Calculations on the reaction O-SiH2I* + H2O → O-SiH2(OH)* + HI (co-reactant's ligand exchange; following O-H* + SiH2I2 → O-SiH2I* + HI; the grafted Si is bonded to one O of the surface) on amorphous SiO<sub>2</sub> surface bearing 4.1 OH groups per nm² (cell cross-section 1.45 nm² parallel to the surface) with transition-state theory on rev-vdW-DF2//r2SCAN+rVV10 (remark: r2SCAN+rVV10 missed its lab check on barriers; one patch of a glass that a learned potential made) yield a log10 of the gas-surface reaction rate in s⁻¹ per free site at a reactant gas pressure of 1 Torr and 100 °C of -2.2, a log10 of the gas-surface reaction rate in s⁻¹ per free site at a reactant gas pressure of 1 Torr and 200 °C of -1.6, a log10 of the gas-surface reaction rate in s⁻¹ per free site at a reactant gas pressure of 1 Torr and 300 °C of -1.2, a log10 of the gas-surface reaction rate in s⁻¹ per free site at a reactant gas pressure of 1 Torr and 400 °C of -0.9, a log10 of the surface reaction rate constant in s⁻¹, starting from the adsorbed state, at 100 °C of 2.3 and a log10 of the surface reaction rate constant in s⁻¹, starting from the adsorbed state, at 200 °C of 4.2.

With transition-state theory on ωB97M-V//r2SCAN+rVV10, we obtain for the etch step (*Ge)2(*SiH)SiF + HF(g) → (*Ge)(*SiH)SiF2 + *GeH (HF breaking the Si-Ge back bond; Ge in place of two of the site's Si neighbours) on silicon (100)-(2×1) with a single hydrogen on each dimer atom (simulation cell with a 1.18 nm² cross-section parallel to the surface) (remark: r2SCAN+rVV10 missed its lab check on barriers) a log10 of the rate of passing over the activation barrier in s⁻¹ per available site, gas reactant at 1 Torr, 25 °C of -18.1, a log10 of the rate of passing over the activation barrier in s⁻¹ per available site, gas reactant at 1 Torr, 250 °C of -9.1, a log10 of the rate of passing over the activation barrier in s⁻¹ per available site, gas reactant at 1 Torr, 600 °C of -4.2, a log10 of the surface reaction rate constant in s⁻¹ at 25 °C, from the adsorbed state of -14.1, a log10 of the surface reaction rate constant in s⁻¹ at 250 °C, from the adsorbed state of -2.8 and a log10 of the surface reaction rate constant in s⁻¹ at 600 °C, from the adsorbed state of 3.2.

With transition-state theory on RPBE//r2SCAN+rVV10, we obtain for the reaction PH3(g) → PH2* + H* (dissociative adsorption; PH2 goes to the Ge atom and H to the P atom) at the two atoms of one dimer (bare Ge and bare P) on clean Ge(001)-2×1 (2.56 nm² cell) (remark: r2SCAN+rVV10 missed its lab check on barriers) a log10 of the gas-surface reaction rate in s⁻¹ per free site at a reactant gas pressure of 1 Torr and 300 °C of -1.8, a log10 of the gas-surface reaction rate in s⁻¹ per free site at a reactant gas pressure of 1 Torr and 400 °C of -1.2 and a log10 of the gas-surface reaction rate in s⁻¹ per free site at a reactant gas pressure of 1 Torr and 500 °C of -0.7.

With transition-state theory on rev-vdW-DF2//r2SCAN+rVV10, we obtain for the reaction GeH2(g) + Cl* → GeH2Cl* (insertion in a surface bond) at a surface Ge atom next to Ge on Cl-terminated Si(001)-(2×1) (cell cross-section 2.36 nm² parallel to the surface) (remark: not checked against measurements; a barrierless path may exist) a log10 of the gas-surface reaction rate in s⁻¹ per free site at a reactant gas pressure of 1 Torr and 400 °C of 4.3, a log10 of the gas-surface reaction rate in s⁻¹ per free site at a reactant gas pressure of 1 Torr and 600 °C of 3.7, a log10 of the gas-surface reaction rate in s⁻¹ per free site at a reactant gas pressure of 1 Torr and 800 °C of 3.3 and a log10 of the gas-surface reaction rate in s⁻¹ per free site at a reactant gas pressure of 1 Torr and 1000 °C of 3.1.

With transition-state theory on RPBE//r2SCAN+rVV10, we obtain for the reaction S-H* + MoO2Cl2 → S-MoO2Cl* + HCl (first ligand exchange) on zinc-blende ZnS(110), with one H2S for each top Zn, a third of them split into SH and H (cell cross-section 1.22 nm² parallel to the surface) (remark: r2SCAN+rVV10 missed its lab check on barriers; the reference surface relaxed to a lower form) a log10 of the gas-surface reaction rate in s⁻¹ per free site at a reactant gas pressure of 1 Torr and 100 °C of -12.1, a log10 of the gas-surface reaction rate in s⁻¹ per free site at a reactant gas pressure of 1 Torr and 200 °C of -9.4, a log10 of the gas-surface reaction rate in s⁻¹ per free site at a reactant gas pressure of 1 Torr and 300 °C of -7.7 and a log10 of the gas-surface reaction rate in s⁻¹ per free site at a reactant gas pressure of 1 Torr and 400 °C of -6.4.

With transition-state theory on rev-vdW-DF2//r2SCAN+rVV10, we obtain for the reaction Al(CH3)3(g) + H* → Al(CH3)2* + CH4(g) (exchange with a surface group; the molecule's C atom bonds to the surface group's H atom, and the rest of the molecule stays on the surface) at a surface N atom on H-passivated GaN(000-1) (0.75 ML H coverage, 1.05 nm² surface cell) (remark: not checked against measurements) a log10 of the gas-surface reaction rate in s⁻¹ per free site at a reactant gas pressure of 1 Torr and 700 °C of 3.1, a log10 of the gas-surface reaction rate in s⁻¹ per free site at a reactant gas pressure of 1 Torr and 900 °C of 2.5, a log10 of the gas-surface reaction rate in s⁻¹ per free site at a reactant gas pressure of 1 Torr and 1100 °C of 2.1, a log10 of the surface reaction rate constant in s⁻¹, starting from the adsorbed state, at 700 °C of 7.1, a log10 of the surface reaction rate constant in s⁻¹, starting from the adsorbed state, at 900 °C of 8.2 and a log10 of the surface reaction rate constant in s⁻¹, starting from the adsorbed state, at 1100 °C of 9.0.

With transition-state theory on RPBE//r2SCAN+rVV10, we obtain for the etch step PF3(g) → F (on 1 Ge) + PF2 (on 1 Ge) (PF3 breaking its P-F bond) on (100)-oriented germanium with a bare surface of tilted dimers in p(2×2) periodicity (computational cell spanning 1.28 nm² in the surface plane) (remark: not checked against measurements; a higher saddle may lie on the way) a log₁₀[r(1 Torr, 25 °C)/s⁻¹] for reaction from the gas phase (r per free site) of -8.9, a log₁₀[r(1 Torr, 250 °C)/s⁻¹] for reaction from the gas phase (r per free site) of -4.4 and a log₁₀[r(1 Torr, 600 °C)/s⁻¹] for reaction from the gas phase (r per free site) of -1.8.

Calculations on the reaction GeH4(g) → GeH3* + H* (dissociative adsorption; GeH3 goes to the C atom and H to the Si atom) at an atom of a step's edge and a top atom bonded to it (bare Si and bare C) on 4H-SiC(000-1) with single-bilayer steps and hydrogen passivation everywhere but the reaction site (cell cross-section 2.62 nm² parallel to the surface) with transition-state theory on rev-vdW-DF2//r2SCAN+rVV10 (remark: r2SCAN+rVV10 missed its lab check on barriers) yield a log10 of the gas-surface reaction rate in s⁻¹ per free site at a reactant gas pressure of 1 Torr and 1100 °C of 2.3, a log10 of the gas-surface reaction rate in s⁻¹ per free site at a reactant gas pressure of 1 Torr and 1350 °C of 2.5 and a log10 of the gas-surface reaction rate in s⁻¹ per free site at a reactant gas pressure of 1 Torr and 1600 °C of 2.6.